DFT results

Q: What does rev-vdW-DF2//r²SCAN+rVV10 give for the reaction Al(HCOO)2* + F* → AlF(HCOO)2(g) at the added Al atom (originally bonded to 5 F) on α-AlF₃(01-12) with one extra AlF₃ formula unit (1.92 nm² supercell) (remark: not checked against measurements)?
A: The desorption energy of the volatile etch product is 3.76 eV.

Task: estimate the HSE06+rVV10 on r²SCAN+rVV10 geometries result for single Pt atom on unsupported 1H-phase MoS₂ monolayer with one substitutional O at an upper-face S site (remark: not checked against measurements).
Answer: top-to-bottom penetration barrier (Eb) from the as-landed adsorbed state 4.21 eV and out-of-plane diffusion barrier across the sheet from the bottom side, from the landing site 4.43 eV

Q: What does r2SCAN meta-GGA give for Si migration by the interstitial mechanism in hexagonal La2O3 in P-3m1 (path: the lowest for long-range travel within one plane, charge 0) (remark: a rival form or path lies close; not checked against measurements)?
A: The lowest eigenvalue of the saddle-point elastic dipole tensor relative to the orientation-averaged ground state (positive for lattice expansion) is -9.0 eV, the middle principal value of the elastic dipole difference between the transition state and the orientational average of the ground state, positive for expansion is 0.7 eV and the highest principal value of the activation elastic dipole tensor (saddle point minus orientation-averaged ground state, positive for expansion) is 10.7 eV.

Q: What does r²SCAN + a Boltzmann size-effect model give for CrB-type CaSi in Cmcm ((011) top surface, current along [100], single crystal with fully diffuse surfaces) (remark: not checked against measurements; its bulk resistivity comes from a calculation that missed its lab check)?
A: The film resistivity ρ at t = 5 nm, T = 295 K is 72.9 μΩ·cm, the film resistivity ρ at t = 10 nm, T = 295 K is 56.6 μΩ·cm and the film resistivity ρ at t = 20 nm, T = 295 K is 47.8 μΩ·cm.

Task: estimate the rev-vdW-DF2 result for the surface reaction CCHCHCCHC_ads → CCHCHC_ads + CHC_ads on Rh(111) with an O precoverage of 6.0 × 10¹⁴ atoms/cm² (supercell area of 1.01 nm²).
Answer: C···C distance in the TS, breaking bond 2.07 Å, absolute value of the transition-state imaginary frequency, frozen slab 390 cm-1, net Bader charge of the adsorbate at the transition state -0.64 e and zero-point energy contribution to the forward activation barrier -0.11 eV

Task: estimate the r²SCAN-D4//ωB97X-D3(BJ) result for the gas-phase oxidative addition Rh(MeCp) + HI → RhH(MeCp)I (remark: the same calculation in ωB97M-V missed its lab check on activation energies).
Answer: TS enthalpy relative to isolated reactants (triplet surface, T = 298 K) -87.5 kJ/mol

Task: estimate the DFT-LDA result for a superlattice of alternating rutile TiO₂ and GeO₂ layers in the (001) orientation (layers alternately 2 and 1 cation planes thick, unstressed P21/c cell, parent rutile coordinate system with a ≤ b) (remark: not checked against measurements; its symmetry isn't settled).
Answer: length of lattice vector a 4.495 Å, unit cell parameter b 4.496 Å, c lattice parameter 2.912 Å and formula unit volume Vfu 29.43 Å^3

Q: What does rev-vdW-DF2 give for the band of the antisymmetric Si-C stretch of CH3 bonded to Si (mixed with the rock of CH3 bonded to Si; skeletal bend at Si bonded to two C, Cl and N; one mode per cell) at the reacting site after the step N-H* + SiMe3Cl → N-SiMe2Cl* + CH4 on β-Si3N4(0001) with 6.0 NH2 and 6.0 NH per nm² (1.5 nm² cell) (remark: the product may have lower forms)?
A: The average length of the stretching bonds is 1.870 Å.